First-principles data

r2SCAN on r2SCAN+rVV10 geometries gives a free-standing wurtzite (P6_3mc) AlN(0001) slab with 6 cation layers (2×2 surface unit cell (33 Å²) with 4 each of NH$_{2}$⁻ and H⁺ adsorbed on the positive and negative sides, respectively) (remark: not checked against measurements; unsure, as the film's gap is nearly or fully closed in r2SCAN+rVV10; includes the effect of the field from its faces' net charge) a surface excess energy per unit area relative to the parent crystal and gaseous NH$_{3}$ at 0 K, averaged over both sides of 0.952 J/m^2, a ΔE vs. bulk WZ (P63mc) + free NH$_{3}$ at 0 K of 165.0 meV per cation and a reaction energy relative to the bare film per pair of charges added to the surfaces, with uptake of NH$_{3}$ (negative if favorable) of -2.994 eV.
r2SCAN+rVV10 predicts that a Pca2_1 Hf$_{0.5}$Zr$_{0.5}$O$_{2}$ (101) slab in vacuum (6 cation layers) (polar direction c, Hf/Zr/Hf/Zr plane sequence, per 37 Å² cell the positive face gains 1 F⁻ and the negative face has as many O replaced with F) (remark: the same calculation in HSE06 missed its lab check; the k-mesh can miss a band edge) has an ionization energy from the bulk VBM at the positive polar surface of 7.28 eV and an ionization energy from the bulk VBM at the negative polar surface of 7.60 eV.
TASK on r2SCAN+rVV10 geometries predicts that WS$_{2}$ (2H polytype, P63/mmc) containing 3.7×10²⁰ Nb atoms per cm³ on 2% of its W lattice sites (layered bulk, periodic dopants (q = 0), undoped r2SCAN+rVV10 cell, w/o SOC) (remark: not checked against measurements) has a band velocity renormalization v/v$_{undoped}$ at the Fermi surface (corrected for Brillouin-zone folding) of 0.99, an unfolded spectral weight at the Fermi wave vector k$_{F}$ of 88 %, a Nb-derived fraction of the band at the Fermi level E$_{F}$ of 4.2 % and a pre-doping band weight on the replaced atom at E$_{F}$ of 1.3 %.
ωB97M-V/SMD//B3LYP-D4 gives the solution-phase reaction Si(NH$_{2}$)$_{3}$(CH$_{2}$SiH$_{3}$) + H$_{2}$O → SiH$_{3}$(CH$_{3}$) + Si(OH)(NH$_{2}$)$_{3}$ (solvent: water) (non-ionized species at 1 mol·L⁻¹ in pure water, solvent not modeled explicitly) (remark: checked against only a few measurements) a ΔG of reaction (25 °C) of -101.9 kJ/mol and a reaction energy (electronic, no ZPE or thermal corrections) of -88.7 kJ/mol.